DFT results

- Na3Co(CO3)(PO4) (sodium cobalt carbonophosphate) (space group P21, monoclinic): r²SCAN+U mean Bader basin volume (Na) 8.4 Å³, mean Bader basin volume (Co) 9.8 Å³, mean Bader basin volume (C) 3.5 Å³, mean Bader basin volume (P) 2.8 Å³, mean Bader basin volume (O) 15.5 Å³
- tetragonal lanthanum oxychloride (space group P4/nmm, tetragonal): r²SCAN shifted to the HSE06 gap refractive index at long wavelengths 1.96, electronic permittivity 3.85, refractive index at 589 nm 1.99, birefringence at long wavelengths 0.029, birefringence at 589 nm 0.030, Abbe number 44
- VRuIrZn (space group F-43m): r2SCAN nearest neighbours (Ir–Zn) 2.59 Å, nearest neighbours (Ru–Zn) 2.59 Å, nearest neighbours (V–Ru) 2.59 Å
- InAl2CrSe6 (space group C2/c): r2SCAN elastic constant (C11) 98.9 GPa, elastic constant (C12) 40.3 GPa, elastic constant (C13) 40.9 GPa, elastic constant (C22) 106 GPa, elastic constant (C23) 46.4 GPa, elastic constant (C33) 110 GPa
- ordered Cs0.5Na0.5GaCl4 (space group R-3, rhombohedral): r²SCAN+rVV10 calculated least direct gap 5.23 eV
- potassium zinc plutonium sulfide KZnPuS3 (space group Cmcm, orthorhombic): HSE06 calculated least direct gap 2.36 eV
- intermetallic NbRuPtGa (space group I-4m2, tetragonal): r2SCAN wavelength (dip in reflectance) 630 nm, reflectance (dip in reflectance) 53 %
- intermetallic HfRuGa2 (space group P21/m, monoclinic): r2SCAN resistivity times mean free path along worst axis 30.7 ×10⁻¹⁶ Ω m²
- PbAl2Sb2O7 (space group R32, rhombohedral): r2SCAN electrons per atom (filled shells, Pb 6s) 1.9, band centre from the valence band top (filled shells, Pb 6s) -5.75 eV, electrons per atom (filled shells, Pb 6p) 0.8, band centre from the valence band top (filled shells, Pb 6p) -3.38 eV, electrons per atom (filled shells, Al 3p) 0.7, band centre from the valence band top (filled shells, Al 3p) -3.97 eV
- barium silver copper fluoride BaAg2CuF6 (space group P21/c, monoclinic): r2SCAN magnetisation 0.075 T
- C14H14F3NO2 (space group P-1, triclinic): r²SCAN+rVV10 energy above hull 247 meV/atom, cohesive energy 4.89 eV/atom, density 1.57 g/cm³
- intermetallic LaCu2In (space group Pmma, orthorhombic): r2SCAN magnetisation 0.021 T, spin polarisation at Fermi level -1 %
- calcium lanthanum vanadium oxide CaLa2VO6 (space group P21/c, monoclinic): r²SCAN+U nearest neighbours (V–O) 1.88 Å, nearest neighbours (Ca–O) 2.27 Å, nearest neighbours (La–O) 2.36 Å
- NiP2TeO9 (space group Pnma, orthorhombic): r²SCAN+U nearest neighbours (P–O) 1.49 Å, nearest neighbours (Te–O) 1.82 Å, nearest neighbours (Ni–O) 1.99 Å
- C6H14ClNO6 (space group P21, monoclinic): r²SCAN+rVV10 hole mass (normal to the bc plane) 9.6 m_e
- BiNiNbO5 (space group P-1): HSE06 calculated band gap 4.35 eV